Calculated properties

Crystal	Space group	System	Method	Remark	Result
monoclinic Ga2O3	-	Li_Ga-V_O pair, on the Ga site with 4 O neighbours at a mean 1.84 Å and the O site with 3 Ga neighbours at a mean 1.91 Å, net spin 2 μB at charge +2 and 1 μB at charge +1	HISS	this method missed its lab check	double donor level (2+/1+) above Ev 1.23 eV; double donor level (2+/1+) below Ec 4.16 eV
a-In–Ga–Zn–O with cation ratio In:Ga:Zn = 2:3:1	-	O atom (bonded to 2 In and 1 Zn; 3.68 Å from the defect) at interstitial H (charge -1; as a hydroxyl; nearest metals Ga at 2.3 Å, Zn at 2.5 Å, Zn at 2.8 Å, Ga at 2.9 Å and In at 2.9 Å)	LAK on r²SCAN geometries	such values missed their lab check; a learned potential made the glass; it may ionize in a larger cell; metals trap two of the electrons, and in HSE06 such forms are almost never as stable as charge +1	C_Q (e²qQ/h) of ¹⁷O 4.62 MHz
intermediate species in the vapor-phase ligand exchange of Mo(CH3)2Cl2 with Al(CH3)3 producing Mo(CH3)3Cl and Al(CH3)2Cl	-	triplet, with both the old and the new bonds	ωB97X-D3(BJ)	-	S − ΣS(free reactants) at 298 K, 1 bar -196.9 J/(mol K); bond length d_Mo–Al of the additional bond between the two reacting species 2.82 angstrom; Mayer bond index of the additional Mo–Al bond joining the two reactants 0.15; Σq_Hirshfeld (atoms of reactant 1) -0.04 e; fragment spin population of reactant 1 1.92
Cl/CoSi2(111) (Si-Co-Si trilayer termination) at 8.2 Cl nm⁻², from the clean surface	-	reaction 1/2 Cl2(g) → Cl(surface), 1.10 nm² cell	RPBE//r²SCAN+rVV10	not checked against measurements	average reaction energy from zero to this coverage -1.70 eV; mean energy of reaction for raising the coverage from 3.6 per nm² to this value -1.82 eV
a-In–Ga–Zn–O with cation ratio In:Ga:Zn = 1:4:1	-	H atom (of a hydroxyl; nearest O at 1.062 and 1.41 Å; its O has Ga at 1.85 Å (which has 4 O), Ga at 1.87 Å (5 O)) at interstitial H (charge -1; as a hydroxyl; nearest metals Ga at 2.3 Å, Ga at 2.5 Å, Ga at 2.5 Å, Ga at 2.9 Å and In at 3.3 Å)	LAK on r²SCAN geometries	such values missed their lab check, which had only other elements; a learned potential made the glass; metals trap two of the electrons, and in HSE06 such forms are almost never as stable as charge +1; includes a lasting rearrangement of the glass	nuclear quadrupole coupling constant C_Q of ²H 0.083 MHz; EFG asymmetry parameter η 0.29
wurtzite AlN	P63mc	Li_Al-Sc_Al pair, charge -1, spin 1/2, about Cs symmetry, nucleus: N with 2 Al at 1.85 Å, 1 Sc at 2.05 Å and 1 Li at 2.29 Å, with the most spin	PBEsol on HSE06 geometries	-	¹⁴N isotropic hyperfine coupling constant 13.3 MHz; ¹⁴N dipolar HFCC A_dip (A∥ = A_iso + 2A_dip) 23.1 MHz; ¹⁴N NQCC 4.11 MHz; ∫(ρ↑ − ρ↓) dV over the atom's Voronoi cell 0.506 electrons
orthorhombic NiSi (nickel silicide)	Pnma	free-standing (001) slab, 1.11 nm thick,, 16 atomic layers, both faces Si-terminated and cut 0.59 Å above the next Ni layer, with 5.9 N atoms/nm² adsorbed in an ordered layer on the top face	r2SCAN	-	relaxed d_1,2 (top layer = 1) 0.771 angstrom; relaxed d_2,3 (top layer = 1) 0.649 angstrom; relaxed d_3,4 (top layer = 1) 0.488 angstrom
α-cristobalite SiO2(101) surface carrying 4.9 Si-H per nm²	-	C atom (in C5H9O2; bonded to 3 H and C; one of 2 alike) of reacted acetylacetone (enol) (turned into C5H9O2 (with H from the slab, on Si)), coverage 0.61 per nm²	PBEsol ΔSCF on r²SCAN+rVV10 geometries	its lab check passed, but had no case like this; other products may be lower	C 1s BE (vs. E_vac of the adsorbate-free surface, one-point calibration to experiment) 290.00 eV
AlF2I(ads) → AlF2(ads) + I(ads) on Al-terminated D023-ZrAl3(110)	-	-	harmonic transition-state theory on r²SCAN+rVV10//rev-vdW-DF2	the same calculation in rev-vdW-DF2 missed its lab check on barriers	200 °C forward rate constant, log10(k/s⁻¹) 11.7; 300 °C forward rate constant, log10(k/s⁻¹) 11.9; 400 °C forward rate constant, log10(k/s⁻¹) 12.0; log₁₀(k_−1/s⁻¹), reverse step, per site with θ = 1 for each reacting adsorbate, T = 300 °C 11.6; log10 of the reactive uptake coefficient per gas-surface collision at T = 300 °C 0.0
a-In–Ga–Zn–O with cation ratio In:Ga:Zn = 3:2:1	-	Ga atom (bonded to 5 O; 2.43 Å from the defect) at interstitial H (charge -1; as a hydroxyl; nearest metals Ga at 2.4 Å, In at 2.7 Å, Ga at 2.8 Å, Ga at 3.0 Å and Ga at 3.0 Å)	HSE06 on r²SCAN geometries	such values missed their lab check; a learned potential made the glass; metals trap two of the electrons, and in HSE06 such forms are almost never as stable as charge +1	C_Q(⁷¹Ga) -15.4 MHz
a single Re adatom on Au(111)	-	-	r²SCAN+rVV10	-	nearest Au neighbor distance in the transition-state geometry of the most favorable hop 2.57 angstrom; vertical distance above the clean surface's outermost atom at the saddle of the minimum-barrier hop 1.84 angstrom; Bader charge at the saddle point of the lowest-barrier hop 0.54 e; abs(ms) of the adatom from Hirshfeld partitioning, saddle point of the lowest-barrier hop 4.10 Bohr magnetons
alpha-quartz GeO2	P3121	P on Ge's site next to a vacancy of Ge, charge -1, C1 symmetry, local vibrational mode: the 6th highest of 6 found about its light atoms, mostly of atoms other than the defect's P and O, in a phonon gap	r2SCAN	its lab check passed, but had no case like this; further local modes may be missing	wave number within the harmonic approximation 385 1/cm
otherwise H-passivated (111) surface of Si	-	band of the Ge-Cl stretch of Cl bonded to Ge (one mode per cell) at the reacting site before the step Cl* + H* → HCl(g) (at two neighbouring top atoms (Ge-Cl and Ge-H)), 1.2 nm² cell	PBEsol	-	wave number (harmonic) 367 1/cm
the aqueous cleavage of the Si-N bond of SiF2-NH in the ring SiF2NH(SiH2NH) (a cluster model of silicon nitride) by HF	-	3 further explicit waters, etchant at 1 mol/L, associative path	DLPNO-CCSD(T)/CBS//B3LYP-D4 plus ωB97M-V/SMD solvation	this method missed its lab check	reactant-complex free energy at 25 °C, referenced to the free reactants 33.0 kJ mol⁻¹; ΔG at 25 °C from the separated reactants to the first transition state (Si–F bond formation with hydrogen transfer) 39.5 kJ mol⁻¹; ΔG(INT1, adduct) at 25 °C relative to separated reactants 26.5 kJ mol⁻¹; relative free energy at 25 °C of the adduct formed as the second intermediate, with the sum of the isolated reactants set to zero -75.6 kJ mol⁻¹; ΔGPC relative to isolated reactants (T = 25 °C) -135.9 kJ mol⁻¹
F-terminated amorphous HfO2 (6.7 F nm⁻²)	-	Si atom (in Cl5Si2; bonded to 2 Cl and Si, and to F of the surface) of reacted Si2Cl6 (split into Cl5FSi2 (with F from the slab, on Hf) and Cl (on Hf)), coverage 0.84 per nm²	HSE06 ΔSCF on r²SCAN+rVV10 geometries	its lab check passed, but had no case like this; one small patch, and a learned potential made the glass; the surface is metastable, as it has a lower form; other products may be lower	Si 2p3/2 BE (vs. E_vac of the adsorbate-free surface, one-point calibration to experiment) 109.52 eV
zincblende InP	F-43m	P_In defect, charge +1, spin 1/2, about C3v symmetry, nucleus: P with 3 In at 2.56 to 2.57 Å and 1 P at 2.61 Å, with the most spin	DD-PBE0 on HSE06 geometries	its structure isn't quite that of the measured centre; the isotropic part lacks core polarization	A_iso(³¹P) 662 MHz; axial hyperfine parameter b of phosphorus-31 (with A∥ = a + 2b) 98.9 MHz
substitutional Al on the Si site at the NiSi2(111)/3C-SiC(111) coincidence interface (both sides Si-terminated)	-	most stable site, one solute atom per 1.13 nm², matched at 9:13 surface cells, rotated by 13.9°, SiC strained by 2.9% and 2.9%	r2SCAN	an idealized interface, with no sites tried inside the SiC	solute-to-nearest-Ni distance for the Al solute 2.38 angstrom; solute-to-nearest-Si distance for the Al solute 2.68 angstrom; Bader charge of solute Al 2.17 e; Voronoi atomic volume of segregated Al 14.3 Å3
β-Si3N4(0001) surface with 6.0 NH2/nm² and 6.0 NH/nm²	-	reaction N-Ti(NMe2)3* + N2H4 → N-Ti(NMe2)2(NHNH2)* + HNMe2 (co-reactant's ligand exchange; following N-H* + Ti(NMe2)4 → N-Ti(NMe2)3* + HNMe2; the grafted Ti is bonded to one NH of the surface), 1.50 nm² cell	r²SCAN+rVV10	-	top of the slab's occupied states referenced to vacuum before the step -4.21 eV; vacuum-aligned lowest empty level of the slab before the surface reaction -1.38 eV; Δμ⊥ per cell (TS minus unreacted surface, positive toward vacuum) 0.09 e Å
MgZnO2 (Pmc2₁) containing 6.6×10²⁰ cm⁻³ Cl dopants on O sites (Cl occupancy of 1.56% of the O sites)	-	ordered alloy, periodic array of neutral dopants, site beside 2 Mg and 2 Zn, at the undoped r2SCAN lattice, site symmetry m, no spin-orbit coupling	r2SCAN	not checked against measurements; another form is close in energy, and other methods may prefer it	energy of the lowest VBM-derived level in the doped crystal relative to the undoped VBM -0.054 eV; spectral weight carried by the lowest component of the split valence band maximum 31 %; doping shift ΔEv of the second-lowest-energy component of the split VB edge 0.019 eV; spectral weight of the second-lowest VBM-derived level 60 %
Al(CH3)2Cl adsorbed on Al-terminated γ-TiAl(110) precovered with 8.8 CH3 per nm²	-	1.37 nm² cell	optB88-vdW//rev-vdW-DF2	the same calculation in rev-vdW-DF2 missed its lab check on clean surfaces; the surface itself rearranges; the layer rearranges into a lower form than its reference; an adsorbed state may be short-lived; the layer has a lower arrangement that the search missed; the search may have missed a lower arrangement of the layer; may include a further rebuilding of the surface; the layer is metastable; it binds differently on the clean surface	adsorption energy penalty vs. the clean surface (positive = weaker binding) 0.94 eV
fluorinated rutile SnO2 (110) facet with 9.3 × 10¹⁴ F atoms/cm²	-	reaction Sn(acnac)2* + 2 F* → Sn vacancy + SnF2(acnac)2(g) (acnac = 4-iminopent-2-en-2-olate) at a top Sn atom (originally bonded to 5 O and 1 F), 1.29 nm² cell	RPBE//r²SCAN+rVV10	not checked against measurements; a state may be metastable; crowded by its periodic images; sensitive to the slab's thickness	energy to desorb the etch product 0.19 eV
gas-phase proton-transfer reaction Ga(C2H5)3 + PH3 → Ga(C2H5)2(PH2) + C2H6	-	-	ωB97M-V//ωB97X-D3(BJ)	-	298 K reaction enthalpy -66.4 kJ mol⁻¹; Gibbs free energy change for the reaction at 100 °C and 1 bar -67.9 kJ mol⁻¹; Gibbs free energy change for the reaction at 200 °C and 1 bar -68.8 kJ mol⁻¹; Gibbs free energy change for the reaction at 300 °C and 1 bar -69.8 kJ mol⁻¹; Gibbs free energy change for the reaction at 400 °C and 1 bar -70.7 kJ mol⁻¹
wurtzite GaN	P63mc	Fe_Ga-Li_Ga pair, in its lowest form at each charge	DD-r²SCAN	not checked against measurements	Ω_rel for q = -1 with EF at the valence-band maximum 2.4 Å3; relaxation volume (charge state -1, electron reservoir at the CBM) -3.6 Å3; biaxial strain coefficient of the formation energy ((001) plane, tensile strain positive) in charge state -1, Fermi energy at the valence-band maximum -34 meV/%; minimum ∂E_form/∂ε over orientations, uniaxial tension along [100] with lateral relaxation, charge state -1, Fermi level at Ev -21 meV/%; max ∂E_form/∂ε for [100] uniaxial stress, tension positive, maximum taken over orientations, charge state q = -1, εF = VBM -7 meV/%
4H-SiC	P63mc	As_Si-Cl_C pair, 4H polytype, charge -1, spin 1/2, on the hexagonal site of C and the hexagonal site of Si, about C1 symmetry, nucleus: Si with 3 C at 1.83 to 1.84 Å and 1 Cl at 2.40 Å, with the most spin	r²SCAN on HSE06 geometries	-	∫(ρ↑ − ρ↓) dV over the atom's Voronoi cell 0.284 electrons
non-crystalline In-Ga oxide of metal composition In:Ga = 1:2	-	O atom (bonded to 2 In and 1 Ga; 2.17 Å from the defect) at interstitial H (charge +1; as a hydroxyl; nearest metals Ga at 2.4 Å, Ga at 2.5 Å, In at 3.0 Å, Ga at 3.2 Å and Ga at 3.3 Å)	r2SCAN	such values missed their lab check; a learned potential made the glass; includes a lasting rearrangement of the glass	C_Q (e²qQ/h) of ¹⁷O 4.03 MHz; EFG asymmetry parameter η 0.38
rhombohedral Pb2ZrTiO6 (lead zirconium titanium oxide)	R3m	Ba_Ti defect	r2SCAN	this charge state isn't settled	r_min(Ba–O), charge state q = 0 2.46 angstrom; Ba displacement from the ideal lattice site, charge state 0 0.73 angstrom; r_min(Ba–O), charge state q = -2 2.38 angstrom; Ba displacement from the ideal lattice site, charge state -2 0.41 angstrom
trigonal Ta2C (tantalum carbide)	P-3m1	cadmium impurity atoms dissolved, rich limits set by the pure elements or spontaneous vacancies, ignoring other compounds	PBEsol on r²SCAN geometries	not checked against measurements	activation energy for interstitial diffusion at equilibrium under Ta-rich conditions, referenced to the most stable site 7.85 eV; activation energy for interstitial diffusion at equilibrium under C-rich conditions, referenced to the most stable site 8.85 eV
WO2ClI + HI → WO2I2 + HCl protolysis transition state in the gas phase	-	singlet path	ωB97X-D3(BJ)	-	magnitude of ν_imag 640 1/cm; Σq_Hirshfeld (atoms of reactant 1) -0.17 e
Hf on Si's site near the interface of Hf0.5Zr0.5O2/SiO2 on Si(001)	-	0.1 Å into the amorphous Hf0.5Zr0.5O2 from interface 2, the first interface of SiO2 with Hf0.5Zr0.5O2, at a site bonded to 4 O	r2SCAN	one site in one model; shallow levels aren't counted	Fermi-level-independent charge state within the band gap of Si 0.00 e
gaseous Sc(OMe)2	-	name: dimethoxoscandium	G0W0@ωB97X-D3(BJ)//ωB97X-D3(BJ)	not checked against measurements	binding energy of occupied level 7, counted from the highest, with levels of like energy grouped 21.6 eV; binding energy of occupied level 8, counted from the highest, with levels of like energy grouped 29.7 eV; binding energy of occupied level 9, counted from the highest, with levels of like energy grouped 38.4 eV; binding energy of occupied level 10, counted from the highest, with levels of like energy grouped 38.8 eV
non-crystalline In-Ga oxide of metal composition In:Ga = 2:1	-	O atom (bonded to 4 In; 2.57 Å from the defect) at interstitial H (charge +1; as a hydroxyl; nearest metals In at 2.5 Å, In at 2.7 Å, In at 2.7 Å, In at 2.8 Å and In at 2.9 Å)	r2SCAN	not checked against measurements; a learned potential made the glass; without the cell's charged background, about 0.2 eV higher per unit of positive charge; with the core hole its sign may differ	initial-state O 1s core-level binding energy shift relative to the O average in the defect-free film 0.16 eV; change in the atom's initial-state O 1s binding energy on introducing the defect 0.03 eV
cubic Mo	Im-3m	bismuth impurity atoms dissolved	RPBE on r²SCAN geometries	the same calculation in r2SCAN missed its lab check on differences between solutes	Q_vac (equilibrium, from the most stable site) 3.61 eV